Hf3Rh2Pt [P4/mmm] by r²SCAN (remark: doubtful) → density of states within about 0.2 eV of the Fermi level 0.846 states/eV per atom
PdCo2InSb [P3m1, No. 156] by HSE → density of states within about 0.2 eV of the Fermi level 0.374 states/eV per atom, shear modulus (Hill average) 57.07 GPa, Young's modulus (Hill average) 150.2 GPa, elastic constant C11 235.2 GPa, elastic constant C12 143.3 GPa, elastic constant C13 63.86 GPa
rock-salt TiN [Fm-3m], +2% biaxial strain in the (111) plane, other dimensions held by DFT-LDA → density of states within about 0.2 eV of the Fermi level 0.415 states/eV per atom, mean Fermi velocity 7.060 10⁵ m/s, energy relative to the unstrained cell 16.38 meV/atom, mean in-plane stress, positive in tension 13.91 GPa
TaW2Mo [Immm, No. 71] by HSE → density of states within about 0.2 eV of the Fermi level 0.317 states/eV per atom, mean Fermi velocity 8.529 10⁵ m/s, shear modulus (Hill average) 130.2 GPa, Young's modulus (Hill average) 339.7 GPa, Poisson's ratio (Hill average) 0.305, longitudinal speed of sound in a polycrystal 5.289 km/s
WPd2 [I4/mmm] by HSE → density of states within about 0.2 eV of the Fermi level 0.368 states/eV per atom, mean Fermi velocity 2.658 10⁵ m/s
Ag3NiAl4 [P4/mmm] by DFT-LDA → density of states within about 0.2 eV of the Fermi level 0.337 states/eV per atom
CaAuInGa [C2/m, No. 12], at p = 1.5 GPa by r²SCAN → density of states within about 0.2 eV of the Fermi level 0.289 states/eV per atom
Zr2AuAg [Pmm2, No. 25], fixed Zr2AuZn cell by vdW-DF-cx → density of states within about 0.2 eV of the Fermi level 1.076 states/eV per atom, mean Fermi velocity 3.175 10⁵ m/s